Simulation summary

PBE gives In$_4$SbAs$_3$ (I$\bar{4}$2m, tetragonal) (remark: doubtful: the cell and its end members may not have kept one structure) a ΔH$_{mix}$ relative to InSb (I$\bar{4}$m2) and InAs (I$\bar{4}$m2) of 4.529 meV per atom.